First-principles data

Task: estimate the r²SCAN result for BiMgZnO4 in Imma, no. 74 (remark: has imaginary modes; without LO-TO splitting).
Answer: highest optical phonon frequency at Γ 552 1/cm

Q: What does HSE give for CsGaCl4 in Pnma, no. 62?
A: The electronic contribution to the dielectric constant is 2.54, the index of refraction (n) is 1.60, the birefringence magnitude is 0.008, the sub-bandgap reflectance is 0.053 and the electronic dipole polarizability is 15.3 Å³ per formula unit.